* platinum disulfide/MoSSe bilayer: r2SCAN+rVV10 with HSE06 band edges (remark: this method failed a lab check: barrier for holes) VBO (bottom layer − the top layer) 1.24 eV
* ZrS2 on PdS2: r2SCAN+rVV10 with HSE06 band edges CBO (top layer − the bottom layer) -0.950 eV
* iridium(001)/strontium fluoride (111) (fluorite structure) stack: r2SCAN+rVV10 interfacial distance 2.27 Å
* orthorhombic rubidium tetrachlorozincate (011) with a hexagonal titanium(10-10) overlayer: r2SCAN+rVV10 with HSE06 band edges (remark: this method failed a lab check: a barrier's change between two metals on one substrate) electron Schottky barrier 0.693 eV, hole Schottky barrier 5.27 eV
* tetragonal tungsten monoboride (001)/cubic hafnium nitride (100) interface, coincidence cell 2: r2SCAN+rVV10 ideal work of separation 3.11 J m-2, minimum interfacial distance 2.28 Å, ΔΦ (film relative to the substrate) 2.47 eV
* cubic barium zirconate (100) with a cubic vanadium(100) overlayer: r2SCAN+rVV10 with HSE06 band edges (remark: this method failed a lab check: a barrier's change between two metals on one substrate) electron Schottky barrier 1.08 eV, hole Schottky barrier 3.60 eV
* Pm-3m FeCo(110) on R-3m CuAlO2(01-12): r2SCAN+rVV10 (remark: this method failed a lab check: work of separation) ideal work of separation 1.52 J m-2
* cubic vanadium(110)/hexagonal gallium nitride (10-10) interface: r2SCAN+rVV10 (remark: this method failed a lab check: work of separation) ideal work of separation 3.46 J m-2
* tetragonal bismuth oxyfluoride (001)/4H silicon carbide (11-20) interface: r2SCAN+rVV10 ideal work of separation 1.68 J m-2, minimum interfacial distance 1.76 Å, interface dipole potential -1.93 eV
* Pd on Si(110): DFT (r2SCAN) interfacial energy σ -4.03 J m-2
* cubic platinum(111)/cubic ZrRu(111) interface, coincidence cell 2: r2SCAN+rVV10 ideal work of separation 4.69 J m-2, minimum interfacial distance 2.64 Å, ΔΦ (film relative to the substrate) 1.71 eV
* ZrTa3Re4 (space group P4/mmm, tetragonal): r2SCAN+rVV10 adhesion energy per unit area on Zn(0001) calculated with r2SCAN+rVV10 3.88 J m-2